tetragonal ZrSiS (space group P4/nmm), (1 0 0) surface plane, 16.0 Å film by PBE → surface energy 1.6 J/m²
MgZnSe2 (space group P3m1), (11-20) surface, 6.1 Å film by LDA (remark: doubtful: it includes the strain energy of another functional's geometry) → surface energy 0.5 J/m²
rhombohedral Al₂O₃ (space group R3m), (112̄0) surface plane, 9.1 Å film by LDA (remark: doubtful: it includes the strain energy of another functional's geometry) → surface energy 2.2 J/m²; vs experimental value: Al2O3 (phase not stated): mean surface energy 0.905 J/m² (polycrystal)
tetragonal Nb₄CN₂ (space group I4/mmm), (1 0 0) surface plane, 4.4 Å film by PBE → surface energy 1.6 J/m²